Computed values

crystal & symmetry & system & method & result \\
\hline
y-Y2Si2O7 & - & - & DD-RSH-CAM with spin-orbit coupling & calculated excess of the least direct gap over the band gap by DD-RSH-CAM 0.11 eV \\
beta-AgVO3 & Cm & - & at 0 K, r²SCAN+rVV10 & largest clamped Pockels coefficient r 1.75 pm/V; clamped n³r in the best direction 25.2 pm/V; largest clamped n³r over the permittivity along the field 1.61 pm/V \\
CaZnSi3O8 & P-1 & (100) surface & r2SCAN meta-GGA & ionization potential 7.00 eV \\
Sc4SbS3 & P63/mmc & - & r2SCAN meta-GGA & root-mean-square Fermi velocity 3.94 10⁵ m/s; plasma frequency along a 4.04 eV; plasma frequency along b 4.04 eV; plasma frequency along c 1.63 eV \\